Relaxed structures from a DFT study of Al on Y's site next to a vacancy of O in Y2O3 (Ia-3); on the Y site with 6 O at 2.25 to 2.33 Å

They can include metastable forms, forms that only their symmetry keeps from distorting, and reference structures, such as a clean host or a free molecule. Many lattices were held, and may come from another functional. Learned potentials proposed many of the starting structures, and made any amorphous part.

A supercell with the defect (1 Al, 95 O and 63 Y atoms, charge -2), relaxed in r2SCAN:
159
Lattice="0 -10.6089 -10.6089 -10.6089 10.6089 0 10.6089 0 -10.6089" pbc="T T T"
O 6.78 -6.679 -20.162
O 9.519 -9.102 -19.804
O 1.379 -1.037 -19.686
Y 7.612 -5.302 -18.564
Y -2.318 0.002 -18.557
Y 5.298 -2.644 -18.23
Y -0.01 2.667 -18.217
O 9.226 -6.334 -17.385
O 3.929 -4.262 -17.41
O 1.381 1.059 -17.412
O 6.346 -6.801 -17.285
O 1.04 -3.812 -17.289
O -1.014 -1.482 -17.293
O 6.792 -3.926 -16.954
O 3.808 -1.376 -16.963
O -1.49 1.38 -16.929
Y 7.944 -7.626 -15.9
Y 0.016 -5.333 -15.891
Y 5.299 -5.317 -15.913
Y 2.652 -3.001 -15.922
Y -2.611 -2.336 -15.935
Y 0.012 0.001 -15.92
Y 2.652 2.303 -15.916
O 3.804 -6.701 -14.87
O -1.463 -3.926 -14.869
O 9.109 -3.927 -14.859
O 1.514 -1.378 -14.875
O -3.85 1.354 -14.861
O 4.268 -3.816 -14.543
O -4.118 -1.544 -14.537
O 6.352 -1.499 -14.541
O 1.051 1.492 -14.533
O -1.044 3.81 -14.531
O 6.665 -6.367 -14.416
O 1.397 -4.257 -14.425
O -1.332 -1.034 -14.419
O 3.931 1.028 -14.421
O 3.838 -9.607 -14.329
Y 5.271 -7.985 -13.6
Y 0.011 -2.656 -13.608
Y -2.312 -5.303 -13.253
Y 3 -5.312 -13.257
Y -2.984 -0.014 -13.274
Y 2.311 -0.002 -13.264
Y 7.61 0 -13.256
Y -2.316 5.295 -13.265
Y -5.366 -2.614 -13.005
Y 0.034 -8 -12.89
Y 5.305 -2.656 -12.921
Y 0.003 2.652 -12.919
O 1.381 -6.29 -12.095
O -3.936 -4.265 -12.099
O 6.669 -4.267 -12.112
O 3.928 -1.043 -12.115
O -6.788 -0.912 -12.12
O -1.371 1.039 -12.112
O 1.382 4.258 -12.114
O 4.265 -6.797 -11.984
O -1.05 -3.791 -11.985
O 1.048 -1.49 -11.996
O -4.255 1.497 -11.998
O 6.332 1.488 -11.984
O 4.263 3.816 -11.985
O -1.085 6.753 -12.004
O 3.813 -3.925 -11.657
O -3.859 -1.366 -11.662
O 6.794 -1.385 -11.657
O 1.499 1.379 -11.655
O -1.486 3.914 -11.652
O -1.503 -6.671 -11.629
O 1.309 -9.069 -11.417
Y 2.617 -7.597 -10.59
Y -5.307 -5.282 -10.618
Y -0.008 -5.291 -10.598
Y -2.677 -2.983 -10.623
Y -8.006 -2.277 -10.64
Y 2.65 -2.311 -10.612
Y -5.342 0.028 -10.63
Y 0 -0.004 -10.611
Y 5.301 -0.003 -10.607
Y -2.653 2.299 -10.62
Y 7.955 2.312 -10.6
Y 2.656 2.997 -10.608
Y -5.309 5.296 -10.611
Y 0.01 5.315 -10.625
Y -2.645 7.611 -10.612
O 1.495 -3.908 -9.556
O -1.498 -1.369 -9.585
O 3.805 1.376 -9.566
O -3.807 3.918 -9.581
O 1.503 6.677 -9.56
O -6.794 1.404 -9.546
O -1.536 9.22 -9.527
O 4.272 -1.512 -9.268
O 1.028 -6.743 -9.187
O -4.268 -3.807 -9.228
O -6.344 -1.477 -9.247
O -1.042 1.494 -9.246
O 1.04 3.811 -9.245
O -4.242 6.777 -9.248
O -1.389 -4.239 -9.105
O 1.376 -1.038 -9.137
O -3.936 1.042 -9.135
O 6.66 1.039 -9.107
O -6.67 4.289 -9.084
O 3.923 4.257 -9.114
O -1.366 6.336 -9.128
Y 0.01 -2.633 -8.266
Y 5.287 2.636 -8.275
Y -5.302 2.653 -8.306
Y 0.004 7.966 -8.313
Y -7.614 0.009 -7.969
Y -2.318 0 -7.966
Y -2.975 5.285 -7.968
Y 2.307 5.305 -7.959
Y 2.305 -5.271 -7.922
Y 2.985 -0.013 -7.947
Y 0.003 2.652 -7.62
Y -5.287 7.936 -7.641
O -3.94 -1.042 -6.803
O 1.357 1.048 -6.832
O -1.36 4.265 -6.791
O -6.662 6.353 -6.778
O -3.917 9.523 -6.797
O 1.04 -3.811 -6.673
O -1.086 -1.472 -6.695
O -6.339 1.497 -6.677
O 4.249 1.46 -6.65
O -4.223 3.777 -6.698
O 3.84 -1.409 -6.47
O -1.521 1.385 -6.384
O 1.511 3.928 -6.367
O -3.784 6.65 -6.368
O -9.116 3.935 -6.318
Y 0.02 -5.262 -5.291
Y -2.636 -2.308 -5.306
Y -5.301 -0.002 -5.309
Y -0.01 0.075 -5.269
Y 2.604 2.278 -5.268
Y -2.628 2.994 -5.288
Y -5.29 5.262 -5.329
Y -5.351 10.481 -5.26
Y -7.838 7.69 -5.209
O -3.808 1.369 -4.261
O -6.796 3.888 -4.263
O 0.846 1.7 -4.095
O -1.08 3.858 -3.903
O -6.258 6.647 -3.924
O -1.359 -1.036 -3.807
O -3.928 4.239 -3.809
O -9.196 6.424 -3.787
Al -7.501 10.023 -3.168
Y -5.302 2.646 -2.997
Y 0.009 -2.618 -2.936
Y -7.594 5.302 -2.661
O -1.424 1.039 -1.488
O -9.749 8.925 -1.199
O -6.809 6.715 -1.061
Y 0.014 0.005 -0.033
